Simulation summary

crystal	symmetry	system	functional	remark	result
(0001) surface of β-Si3N4 with NH2 and NH coverages of 6.0 and 6.0 nm⁻²	-	surface N atom (bonded to 2 Si, and to Hf of the adsorbate; 1.5 Å below the adsorbate-free surface's top heavy atom) beside the adsorbed product of the step Hf-N-H* + BCl3 → Hf-N-BCl2* + HCl (earlier: HfCl4 binds at N-H and loses Cl as HCl, then NH3 replaces the grafted group's Cl with NH2, releasing HCl (three times)), surface coverage 0.67 nm⁻²	r²SCAN on r²SCAN+rVV10 geometries	the product may have lower forms	Bader charge of N (ground state) -2.17 e; Bader charge of N (with the core hole, counting its charge) -1.64 e
GaN	-	copper interstitial, charge +1, atom: N with 4 Ga at 1.94 to 2.05 Å and 1 Cu at 2.00 Å, 2.0 Å from the defect	DFT-r2SCAN	-	Bader charge of N (ground state) -1.58 e; change in the Bader charge of N (from the perfect crystal) 0.03 e
pristine p(2×2)-reconstructed Si(100) with buckled dimers	-	N atom (bonded to 2 C and Ta; one of 3 alike) of intact adsorbed Ta(NMe2)5, surface coverage 0.85 nm⁻²	r²SCAN on r²SCAN+rVV10 geometries	partly dissociated, with a bond stretched by over 18%; at best metastable, as a reacted form is lower; less sure, as electrons probably drifted into a level that the hole pulls down	Bader charge of N (with the core hole, counting its charge) -1.19 e; adsorbate's gain of Bader electrons with the core hole (which overstates the charge transfer) 0.35
AlN	-	nitrogen antisite on the aluminum site, charge state 0	DFT-r2SCAN	-	Bader charge of N (one atom 0.0 Å from the defect's centre) -0.21 e; Bader charge of N (one atom 1.5 Å from the defect's centre) -1.55 e; Bader charge of N (mean over 2 atoms 1.6 Å from the defect's centre) -1.57 e; Bader charge of Al (one atom 2.3 Å from the defect's centre) 2.40 e; Bader charge of Al (one atom 2.4 Å from the defect's centre) 2.40 e; Bader charge of Al (mean over 2 atoms 2.7 Å from the defect's centre) 2.39 e
bare (100) face of TiN	-	N atom (bonded to 2 C and Si, and to Ti of the surface) of intact adsorbed SiMe3(NMe2), surface coverage 0.86 nm⁻²	r²SCAN on r²SCAN+rVV10 geometries	the hole is probably overscreened in this small cell	Bader charge of N (with the core hole, counting its charge) -1.31 e; adsorbate's gain of Bader electrons with the core hole (which overstates the charge transfer) 0.41
Ru	Fm-3m, No. 225	N in an interstitial site at the coherent twin boundary with (111) twin plane	DFT-r2SCAN	-	Bader charge of N (on the lowest site in the fault) -1.12 e; distance from N to its nearest atom (on the lowest site in the fault) 1.957 Å; Bader charge of N (far from the fault) -1.12 e; distance from N to its nearest atom (far from the fault) 2.016 Å; relaxation volume (far from the fault) 7.1 Å³
surface-hydroxylated m-HfO2(-111) (2.3 OH_t and 2.3 OH_br per nm²)	-	N atom (bonded to 2 C and Si; accepting an H bond from O) of intact adsorbed SiMe2(NMe2)2, surface coverage 0.76 nm⁻²	r²SCAN on r²SCAN+rVV10 geometries	-	Bader charge of N (ground state) -1.54 e; Bader charge of N (with the core hole, counting its charge) -1.33 e; adsorbate's gain of Bader electrons with the core hole (which overstates the charge transfer) 0.11
amorphous SiO2 with 4.1 OH per nm²	-	N atom (bonded to 2 C and Zr, and to Si of the surface) of intact adsorbed Zr(NMe2)4, coverage 0.69 per nm²	r²SCAN on r²SCAN+rVV10 geometries	one small patch, and a learned potential made the glass; the surface is metastable, as it has a lower form; at best metastable, as a reacted form is lower	Bader charge of N (ground state) -1.42 e; Bader charge of N (with the core hole, counting its charge) -1.27 e; adsorbate's gain of Bader electrons with the core hole (which overstates the charge transfer) 0.14
4H-SiC(0001) with each outermost Si capped by one OH	-	N atom (in C8H25HfN4; bonded to 2 C and Hf) of reacted Hf(NMe2)4 (turned into C8H25HfN4 (with H from the slab, on O)), surface coverage 1.02 nm⁻²	r²SCAN on r²SCAN+rVV10 geometries	an idealized termination; other products may be lower	Bader charge of N (ground state) -1.28 e; Bader charge of N (with the core hole, counting its charge) -1.20 e; adsorbate's gain of Bader electrons with the core hole (which overstates the charge transfer) 0.14
orthorhombic Hf0.5Zr0.5O2 between TiN(111) electrodes with 5.6 more O per nm²	-	N atom (bonded to 1 Al at 2.04 Å and 5 Ti at 2.07 to 2.23 Å; bonded to the added Al; 1.0 Å into the electrode from the electrode's outer plane that the polarization points towards) at Al on Ti's site (in the electrode's outer plane that the polarization points towards) in a stack	DFT-r2SCAN	one small model of the interface; the oxide has a head-to-head domain wall	Bader charge of N (ground state) -1.98 e
InP	F-43m, No. 216	N_P at the (111) intrinsic stacking fault, charge state 0	r²SCAN (VASP)	-	Bader charge of N (on the site nearest the fault plane) -1.3 e; shortest N-In distance (on the site nearest the fault plane) 2.266 Å; displacement of N off its site (on the site nearest the fault plane) 0.00 Å; Bader charge of N (far from the fault) -1.3 e; shortest N-In distance (far from the fault) 2.265 Å; displacement of N off its site (far from the fault) 0.00 Å
TaC	Fm-3m, No. 225	nitrogen interstitial, most favorable position, N 1-fold coordinated by C	DFT-r2SCAN	-	Bader charge of N -1.52 e; Bader volume of N 8.1 Å³